Calculated properties

RPBE at r²SCAN's lattice predicts that the oxygen-nitrogen pair ($\mathrm{O_{i}}$–$\mathrm{N_{Si}}$) in diamond cubic silicon (charge +1, Cs symmetry, local vibrational mode: the 3rd highest of 3) has a harmonic frequency calculated in the 64-atom host supercell with one k-point of 546 cm⁻¹.

HSE06 predicts that CH on Se's site in free-standing monolayer 1T-PtSe2 (remark: a charge is only barely stable; such values missed their lab check) has a (0/+1) thermodynamic transition level above the valence band edge of 0.03 eV, a (0/+1) thermodynamic transition level below the conduction band edge of 1.95 eV and a (+1/0) charge transition level relative to the vacuum level of -6.11 eV.

r²SCAN+rVV10 gives the etch step (*O)2SiF(OH) + H2O(g) → (*O)SiF(OH)2 + *OH (H2O breaking the Si-O back bond) on amorphous SiO$_{2}$ surface with 4.1 OH nm⁻² (Si site with initial d(Si–F) = 1.59 Å and d(Si–O) = 1.59, 1.61, 1.63 Å, 1.45 nm² supercell) (remark: one patch of a glass that a learned potential made; one site of one small amorphous model; the reference surface relaxed to a lower form; the surface is metastable, as it has a lower form) an equilibrium length of the newly formed Si-O bond in the optimized product structure of 1.61 Å and an equilibrium length of the newly formed O-H bond in the optimized product structure of 0.96 Å.

rev-vdW-DF2 predicts that single Li atom on unsupported 1H-phase TaS$_{2}$ monolayer with one Ta atom removed (landing site, 47 atoms in the sheet supercell) has a vacuum level on the atom's side minus Fermi level of 5.52 eV.